compound & space group & functional & result \\
\hline
titanium tantalum phosphide (TiTaP) & Pnma, No. 62 & r²SCAN & density of states at the Fermi level 0.47 per eV per atom \\
Ni-Rh-Zn-Al compound NiRhZnAl & F-43m, No. 216 & r²SCAN & average Bader volume per Ni atom 13.7 Å^3; average Bader volume per Rh atom 19.9 Å^3; average Bader volume per Zn atom 10.7 Å^3; average Bader volume per Al atom 5.7 Å^3 \\
zirconium titanium platinum antimonide (Zr₂TiPt₄Sb₄) & I-42m, No. 121 & r²SCAN & r2SCAN band gap before spin-orbit correction 0.86 eV \\
potassium lithium protactinium selenide (K₃LiPa₂Se₆) & C2/m, No. 12 & HSE & calculated energy band gap 2.36 eV \\
Sr-Pt-Cu compound Sr₃Pt₂Cu₄ & C2/m, No. 12 & r²SCAN & bulk modulus 65 GPa \\
C₈H₄Cl₁₂CuN₆ & P-1, No. 2 & r2SCAN+rVV10 & spin splitting between the valence band edges 0.67 eV; energy separation between the spin-up and spin-down conduction band minima 0.67 eV \\
lithium lead gold selenide (LiPbAuSe₂) & P2/c, No. 13 & r2SCAN+rVV10 & main component Vzz of the EFG tensor at Li 0.057 ×10²¹ V/m²; ηQ(Li) 0.55; Li quadrupolar coupling magnitude 0.055 MHz; highest NQR transition frequency for Li 0.029 MHz; main component Vzz of the EFG tensor at Pb 9.85 ×10²¹ V/m²; ηQ(Pb) 0.21 \\
sodium silver technetium fluoride (NaAg₂TcF₈) & P2/m, No. 10 & r2SCAN+rVV10 & average Bader volume per Na atom 8.7 Å^3; average Bader volume per Ag atom 17.4 Å^3; average Bader volume per Tc atom 10.4 Å^3; average Bader volume per F atom 14.4 Å^3 \\
hafnium titanium carbide (HfTi₃C₄) & Pm-3m, No. 221 & r²SCAN & 400–700 nm absorption cross section per volume of a sphere in water in the small-particle limit 13 μm²/μm³; 700–1350 nm absorption cross section per volume of a sphere in water in the small-particle limit 5.9 μm²/μm³ \\
C₄H₆EuN₃O₇ & P3₂21, No. 154 & r2SCAN+rVV10 & spin splitting between the valence band edges 0.04 eV; energy separation between the spin-up and spin-down conduction band minima 0.10 eV \\
magnesium nickel fluoride (MgNiF₄) & Cmmm, No. 65 & r2SCAN+U & me* along c 11 m_e \\
rubidium sodium ruthenium oxide (Rb₃NaRu₂O₈) & P-3m1, No. 164 & r2SCAN shifted to the HSE06 gap & calculated onset energy in excess of the band gap Eg 0.05 eV; photon energy at which the direct absorption coefficient reaches 10 μm⁻¹ 2.82 eV; α_dir(589 nm) 0.00 per μm; maximum theoretical PV efficiency for a 0.5-micrometer-thick absorber (direct absorption only) 7.7 % \\